DFT results

| Formula | Symmetry | System | Method | Remark | Result |
|---|---|---|---|---|---|
| C at the coincidence interface of Rh(111) with N-terminated TiN(111) | - | one solute atom per 1.00 nm², matched at 16:13 surface cells, rotated by 13.9°, TiN strained by -0.4% and -0.4% | RPBE | the same calculation in r2SCAN missed its lab check; an idealized interface, with no sites tried inside the TiN | Rice-Wang change in the work of separation per solute atom (negative if embrittling) (solute on the Rh fracture surface) -0.53 eV |
| an isolated pair of neutral Tc and Bi atoms | - | lowest electronic state found, spin-unrestricted | scalar-relativistic CCSD(T) | unlike r2SCAN's | net number of unpaired spins (2.4 Å apart) 2 |
| (101) surface of α-cristobalite SiO2 with 4.9 Q³ silanols/nm² | - | band of the antisymmetric C-H stretch of CH2 bonded to C and Si (mixed with the antisymmetric C-H stretch of CH2 bonded to two C; one mode per cell) at the reacting site after the step O-H* + Si(nPr)(OMe)3 → O-Si(nPr)(OMe)2* + MeOH, 1.6 nm² cell | PBEsol | such values missed their lab check in r2SCAN+rVV10; the product may have lower forms | harmonic wavenumber 2977 cm-1 |
| amorphous In-Ga-Zn oxide (In:Ga:Zn = 4:2:3) | - | O atom (bonded to 3 Ga; 3.73 Å from the defect) at an O vacancy holding two H (charge 0; as two H on metals; the missing O was bonded to 3 In and 1 Zn; nearest metals Zn at 2.1 Å, In at 2.2 Å, In at 2.3 Å, In at 2.5 Å and Zn at 3.1 Å) | r2SCAN | such values missed their lab check; a learned potential made the glass | quadrupole coupling C_Q of ¹⁷O 4.75 MHz; field-gradient asymmetry η 0.34 |
| CO adsorbed on Al/Rh-terminated RhAl(110) | - | - | detailed balance with unit sticking on rev-vdW-DF2 | this method missed its lab check on binding energies | log10 of the desorption rate constant in s⁻¹ (200 °C) -3.6; log10 of the desorption rate constant in s⁻¹ (300 °C) -0.3; log10 of the desorption rate constant in s⁻¹ (400 °C) 2.0 |
| bare Ru(0001) | - | F atom (bonded to Mo, and to Ru of the surface; F-Mo 2.10 Å, F-surface Ru 2.19 Å; one of 2 alike) of intact adsorbed MoF6, coverage 0.99 per nm² | RPBE ΔSCF on r²SCAN+rVV10 geometries | not checked against measurements; at best metastable, as a reacted form is lower | core-level F 1s binding-energy shift (relative to F bonded to Mo in gaseous MoF6, after adding the adsorbate-free surface's work function) -4.77 eV |
| the reaction CNH* → CN* + H* on ScSi(010) | - | - | non-spin-polarized r²SCAN+rVV10//rev-vdW-DF2 in VASP | the same calculation in rev-vdW-DF2 missed its lab check; these minima needn't be the lowest | forward barrier from the local minimum just before the transition state 0.139 eV; reverse barrier from the local minimum just after the transition state 1.603 eV |
| oxygen vacancy (V_O) in the vicinity of the SiO2/GaN(1-100) interface | - | 3.5 Å into the amorphous SiO2 from interface 2, at a site bonded to 2 Si, Fermi level at the VBM of GaN, against O2 molecules | HSE06 | one site in one model; not checked against measurements | formation energy (charge +2) 1.84 eV; formation energy (charge +1) 4.48 eV; formation energy (charge 0) 6.02 eV |
| Zr monovacancy on the mixed Al–Zr termination of L1_2-type Zr3Al(111) | - | ideal cut | PBEsol | not checked against measurements | effective formation energy (against the bulk, stoichiometric crystal at 300 °C) 0.91 eV |
| Be-doped monoclinic ZrO2 (P21/c) with Be on 9.38% of cation sites and charge-compensating vacancies on 4.69% of O sites | - | stress-free, one quasi-random Zr29Be3O61 cell | PBEsol | not checked against measurements | mean optical permittivity 5.00 |
| F interstitial in low-density amorphous InGaZnO4 (4.75 g/cm³) | - | at a site where it rests at charge -1 as a fluoride ion, with F bonded to Zn at 2.19 Å, In at 2.22 Å, Zn at 2.37 Å, Fermi level at the conduction band minimum, against ½F2 | HSE06 | a learned potential made the glass; not checked against measurements; one site in one model | formation energy (charge -1) -3.29 eV |
| RuAl (ruthenium aluminide) | Pm-3m | suspended (111)-oriented film, 0.78 nm in thickness,, 9 atomic layers, both faces Al-terminated, with 6.5 H atoms/nm² adsorbed in an ordered layer on the top face, 300 K, current along [1-21] | PBEsol on rescaled r²SCAN geometries | not checked against measurements | ballistic conductance per width (Fermi level shifted by -0.2 eV) 6.93 G₀/nm; ballistic conductance per width (Fermi level shifted by -0.1 eV) 6.82 G₀/nm; ballistic conductance per width (Fermi level shifted by +0.1 eV) 6.08 G₀/nm; ballistic conductance per width (Fermi level shifted by +0.2 eV) 6.49 G₀/nm |
| clean TiN (100) facet | - | reaction Mo(NMe2)4 → C8H23MoN4* + H* (by C-H scission, on the surface's metal atoms; Mo(NMe2)4 = tetrakis(dimethylamido)molybdenum) at a full inhibitor layer of acetic acid (bound by AcOH → C2H3O2* + ½ H2; 5.6 per nm²), 1.78 nm² cell, gas at 10 Pa | transition-state theory on r²SCAN+rVV10 | not checked against measurements; from a constrained structure, not a true saddle; its electronic state is in doubt; the final products' energy is unknown; with estimated vibrations | log10 of the net rate per site in s⁻¹, ignoring competing reactions (150 °C) -40.2; log10 of the net rate per site in s⁻¹, ignoring competing reactions (250 °C) -33.8; log10 of the net rate per site in s⁻¹, ignoring competing reactions (350 °C) -29.5 |
| gas-phase dissociation SnMe3(OiPr)⁺ → SnMe2(OiPr)⁺ + CH3 | - | - | ωB97M-V//ωB97X-D3(BJ) | not checked against measurements | dissociation energy at 0 K 0.96 eV |
| wurtzite AlN | P63mc | interstitial H next to interstitial N, charge +1, spin 1/2, about C1 symmetry, nucleus: Al with 4 N at 1.84 to 1.88 Å, 1.86 Å from the atom with the most spin | r²SCAN on HSE06 geometries | - | quadrupole coupling eQVzz/h of ²⁷Al 7.46 MHz; net spin on the atom (in its Voronoi cell) -0.003 electrons |
| the gas-phase dissociative electron attachment e⁻ + LaH2(OH) → LaH(OH) + H⁻ | - | - | CCSD(T)//ωB97X-D3(BJ) | not checked against measurements | thermochemical threshold energy at 0 K 2.13 eV |
| bare Rh(111) | - | HfCl4 adsorbed, 0.99 nm² cell | rev-vdW-DF2//r²SCAN+rVV10 | this method missed its lab check on desorption; its electronic state is in doubt; r2SCAN+rVV10's magnetism here may be an artefact | molecular adsorption energy (negative if bound) -2.13 eV |
| dissociation of adsorbed CH3CH(CH3)O into adsorbed CH3C(CH3)O and adsorbed H on the Si-terminated (021) surface of C49-TiSi2 (indexed with a < c < b) | - | - | harmonic transition-state theory on r²SCAN+rVV10//rev-vdW-DF2 | the same calculation in rev-vdW-DF2 missed its lab check on barriers | log10 of the forward rate constant in s⁻¹ (200 °C) -3.6; log10 of the forward rate constant in s⁻¹ (300 °C) -0.6; log10 of the forward rate constant in s⁻¹ (400 °C) 1.5 |
| AsCu2 | P4/nmm | r2SCAN structure | LAK + Boltzmann transport with a constant relaxation time | the same calculation in r2SCAN missed its lab check on Hall coefficients for a constant mean free path | ordinary weak-field Hall coefficient at 295 K (negative if electron-like) (field along a) 0.491 ×10⁻¹⁰ m³/C; ordinary weak-field Hall coefficient at 295 K (negative if electron-like) (field along c) 1.39 ×10⁻¹⁰ m³/C; ordinary weak-field Hall coefficient at 295 K (negative if electron-like) (averaged over directions) 0.792 ×10⁻¹⁰ m³/C |
| the reaction Al(CH2CHCH2)(CH3)2* → Al(CH3)2* + CH2CHCH2* on Al/Co-terminated CoAl(110) | - | - | r²SCAN+rVV10//rev-vdW-DF2 | the same calculation in rev-vdW-DF2 missed its lab check; a bond is so stretched that an adsorbate may be little more than its pieces; only an estimate, as no saddle converged; the slab's lower magnetic state isn't used | activation barrier from the adsorbed reactant 0.09 eV |
| a shorted capacitor of polar (Pca21) Hf0.5Zr0.5O2 (001) between Hf-ended HfN(111) electrodes | - | 8 cation planes thick, ordered alloy, rock-salt HfN strained to fit the film, abrupt single-domain model, polarization counted from cubic fluorite | r²SCAN+rVV10 | this method missed its lab check; the electrode is strained by up to 5.3%; includes any change in the interface's bonding | change in the electron barrier on polarization switching (pointing away from the electrode minus toward it) 0.34 eV; change in the electron barrier on polarization switching (pointing away from the electrode minus toward it, scaled to a thick film) 0.38 eV; effective screening length 0.030 Å |
| beta-Si3N4 | P63/m | Bi on Si's site, charge +1 | r2SCAN | - | Bader charge of N (one atom 2.0 Å from the defect's centre, the lower in value of 2 sorts there) -1.98 e; Bader charge of N (mean over 3 atoms 2.0 Å from the defect's centre, the higher in value of 2 sorts there) -1.90 e; Bader charge of N (one atom 2.9 Å from the defect's centre) -2.30 e; Bader charge of Si (mean over 2 atoms 3.0 Å from the defect's centre) 3.09 e; Bader charge of Si (one atom 3.1 Å from the defect's centre) 3.09 e; Bader charge of Si (mean over 5 atoms 3.2 Å from the defect's centre) 3.09 e |
| a 6-atom Ni cluster on bare β-Mo2N(001) | - | lowest form found, unreacted with the surface | PBEsol | the same calculation in r2SCAN+rVV10 missed its lab check; rests on an intact structure that is metastable against reacting with the surface | energy to split into adsorbed clusters of 3 and 3 atoms 0.00 eV |
| [Fe(C10H12N2O8)(H2O)]⁻ in aqueous solution | - | pentagonal bipyramidal, sextet, ligand bound by 2 amine N and 4 carboxyl O; ligand, in any protonation state: ethylenediaminetetraacetate | ωB97M-V/SMD//B3LYP-D4 with no outer waters | a ligand is largely a radical, so the oxidation state is only formal | HOMO energy -9.477 eV; LUMO energy (may be a diffuse state) -0.716 eV; continuum solvation energy -322.2 kJ/mol; dipole moment (about the center of mass) 11.55 D |
| gaseous Al(O2CH)2 | - | name: bis(formato)aluminium | binary-encounter-Bethe (BEB) theory on Hartree-Fock orbitals with an ωB97M-V threshold | not checked against measurements | total electron-impact ionization cross section at 8 eV 0.0985 Å²; total electron-impact ionization cross section at 10 eV 0.475 Å²; total electron-impact ionization cross section at 12 eV 0.795 Å²; total electron-impact ionization cross section at 15 eV 1.37 Å²; total electron-impact ionization cross section at 20 eV 3.03 Å²; total electron-impact ionization cross section at 30 eV 6.33 Å² |
| Cu2O(100) with 5.6 bridging OH/nm² (model of native copper oxide) | - | reaction SiMe3(NMe2) → SiMe3* + NMe2* (with further changes of bonds; SiMe3(NMe2) = (dimethylamino)trimethylsilane), 1.43 nm² cell | HSE06-D3(BJ)//r²SCAN+rVV10 | r2SCAN+rVV10 missed its lab check on barriers | activation barrier (from the adsorbed state) 1.60 eV; transition-state energy (relative to the separated reactants) 0.54 eV |
| SiI4/NiSi2(111) (Si-terminated) | - | - | r²SCAN+rVV10//rev-vdW-DF2 | the same calculation in rev-vdW-DF2 missed its lab check on binding energies; an adsorbate has partly split | harmonic free energy of adsorption at 10 Pa (200 °C) 0.49 eV; harmonic free energy of adsorption at 10 Pa (300 °C) 0.74 eV; harmonic free energy of adsorption at 10 Pa (400 °C) 0.98 eV |
| CHNH_ads on iridium (111) | - | - | rev-vdW-DF2 | - | shortest bond from adsorbate C to surface Ir 1.99 Å; shortest bond from adsorbate N to surface Ir 2.05 Å; C-H bond length within the adsorbate 1.10 Å; C-N bond length within the adsorbate 1.30 Å; N-H bond length within the adsorbate 1.02 Å |
| a-Al2O3 | - | reaction Al-O + H2S → Al-SH + H-O of one molecule with one Al-O bond, at one 1.88 Å bond picked for a low transition state and for a low product, with the attacked Al bonded to 5 O, and the leaving O to 3 Al at angles of 94° and 131° to the bond | PBE0-D3(BJ) on r²SCAN+rVV10 geometries | a learned potential made the glass | theoretical gap of the cell at Γ (before the molecule comes) 6.23 eV; theoretical gap of the cell at Γ (with the molecule beside it, before it reacts) 6.26 eV |
| non-defect O atom near the interface of a-In3GaZn2O8 with an a-Al2O3 overlayer | - | 1.4 Å into the amorphous Al2O3 from interface 2, total charge +1, reaction: O-H → H on another O, sought towards the channel's middle | HSE06 + transition-state theory with a kT/h prefactor | one path at one site in one model; not checked against measurements | log10 of the zero-point-corrected forward rate per second (at 125 °C) 5.1; log10 of the zero-point-corrected forward rate per second (at 400 °C) 8.5; log10 of the zero-point-corrected reverse rate per second (at 125 °C) -11.6; log10 of the zero-point-corrected reverse rate per second (at 400 °C) -1.4 |
| Ba-doped monoclinic HfO2 (P21/c) with Ba on 3.12% of cation sites and charge-compensating vacancies on 1.56% of O sites | - | clamped to the polar phase's (001) plane at -1% biaxial strain, in its own lowest orientation, one quasi-random Hf31BaO63 cell | HSE06 on r²SCAN+rVV10 geometries | not checked against measurements | theoretical band gap (counting any defect levels) 5.73 eV |
| gaseous NiCl2(thf) | - | name: dichloro(tetrahydrofuran)nickel | PBE0-D3(BJ)//ωB97X-D3(BJ) | not checked against measurements; DFT may falsely share the charge between the ion's pieces | adiabatic ionization energy (the cation is in loosely held pieces) 8.60 eV |